GFN1-xTB (tight binding) run on ordered MoS0.75SeTe0.25 [No. 8], uniaxial strain ∥ [010]: +1.6% finished: me* = 0.78 m_0
PET-OMat-S (machine-learned potential) run on Nb6C5N [No. 12] finished: bulk modulus B0 = 278 GPa
PBE+D3(BJ) run on ordered HfS1.5Se0.5 [No. 156] finished: crystal density = 6.605 g/cc, mean nearest-neighbour distance = 2.563 angstrom, length of lattice vector a = 3.634 angstrom, average nearest-neighbor distance at the 6-coordinate Hf site = 2.574 angstrom
DFT-PBE run on SiSn [P3m1], +2% biaxial strain in the (11-20) plane finished: volume = 28.8 A^3/atom
DFT-PBEsol run on NiCoRuGe6 [No. 156] finished: average DOS within approximately ±0.2 eV of the Fermi level = 0.452 states/eV per atom
DFT-PBE run on CaCl2 [No. 225] (remark: without LO-TO splitting) finished: ω_max(Γ) = 186 cm^-1
PW91 run on Ge5SiN8 [R-3m] finished: me* = 0.32 m_0
DFT-PBE run on CuSnCd2O4 [No. 99] finished: average DOS within approximately ±0.2 eV of the Fermi level = 0.150 states/eV per atom
DFT-r2SCAN run on PtCoFe2 [No. 38], uniaxial strain ∥ [001]: +3% finished: magnetic moment per atom = 2.07 μB per atom
DFT-PBEsol run on InSr [No. 221] finished: average DOS within approximately ±0.2 eV of the Fermi level = 0.571 states/eV per atom, mean Fermi speed = 7.498 10⁵ m/s
SevenNet-l3i5+D3(BJ) (machine-learned potential) run on CuCeGeH [No. 164] finished: bulk modulus B0 = 108 GPa
DFT-r2SCAN run on ordered Sn1.5Ge0.5C [No. 186], (0001) biaxial strain, ε = -2.25% finished: length of lattice vector a = 3.699 angstrom, c = 19.38 angstrom, crystal density = 6.548 g/cc, mean nearest-neighbour distance = 2.260 angstrom, distance from tin to the closest atom in its first coordination shell = 2.197 angstrom, d_max from Sn to its first coordination shell = 2.243 angstrom
DFT-PBEsol run on ordered PbHf0.5Ti0.5O3 [No. 99] finished: length of lattice vector a = 5.630 angstrom, c = 4.188 angstrom, crystal density = 9.215 g/cc, mean nearest-neighbour distance = 2.045 angstrom
DFT-PBE run on ordered KTa0.5Nb0.5O3 [No. 99], (001) biaxial strain, ε = +0.8% (remark: doubtful) finished: harmonic mean of the directional hole effective masses = 1.536 m_0
DFT-r2SCAN run on CrYKO4 [No. 57] finished: maximum local spin moment = 1.970 μB
DFT-PBEsol run on ordered In0.5Ga0.25Al0.25N [No. 160] finished: harmonic mean of the directional hole effective masses = 0.186 m_0
DFT-PBE run on Zr2LaKO6 [No. 38] finished: volume = 14.5 A^3/atom
SevenNet-l3i5 (machine-learned potential) run on AlTiCo [No. 216] finished: formation enthalpy = 0.22 eV/atom
CHGNet 0.3.0+D3(BJ) (machine-learned potential) run on ordered In0.5Al0.5P [No. 156], (0001) biaxial strain, ε = +1% finished: volume = 22.4 A^3/atom
DFT-PBE run on Ti2PbSrO6 [No. 121] finished: volume = 12.4 A^3/atom
DFT-HSE06 run on SrAl2TiO6 [P4/mmm] finished: theoretical bandgap energy = 1.30 eV
SevenNet-0 (machine-learned potential) run on TaZrGe2Si2 [No. 5] finished: formation enthalpy = -0.45 eV/atom
DFT-r2SCAN run on TiTaGeSi3 [No. 5] finished: average DOS within approximately ±0.2 eV of the Fermi level = 0.257 states/eV per atom
MS2 run on NbTaCrC3 [No. 156] (remark: doubtful: it includes the strain energy of another functional's geometry) finished: formation enthalpy = -0.33 eV/atom
HSE06@PBE run on BaCdAs2O7 [P-1], -1.5% biaxial strain in the (001) plane finished: theoretical bandgap energy = 4.39 eV
PBE+D3(BJ) run on PtSnSe4 [No. 12], (100)-plane biaxial strain: +2.4%, cell clamped out of plane finished: mean nearest-neighbour distance = 2.583 angstrom, distance from selenium to the closest atom in its first coordination shell = 2.537 angstrom, d_max from Se to its first coordination shell = 2.754 angstrom
DFT-PBE run on Sc3BiN4 [No. 12] finished: theoretical bandgap energy = 0.62 eV
r2SCAN+D3(BJ) run on ordered InSe0.75S0.25 [No. 160], (0001) biaxial strain, ε = -2.4% finished: me* = 0.13 m_0
SevenNet-l3i5 (machine-learned potential) run on Hg3Se2Te [No. 44] finished: volume = 32.9 A^3/atom
PBE0@PBE run on GaY2N3 [No. 139], lattice fixed to that of Y2InN3 finished: theoretical bandgap energy = 2.17 eV
DFT-PBE run on PdCoSi4 [P4/mmm] finished: formation enthalpy = -0.35 eV/atom
DFT-PBE run on GeSi5N8 [I-4], +1.6% biaxial strain in the (001) plane (remark: doubtful) finished: strain energy = 5.420 meV atom⁻¹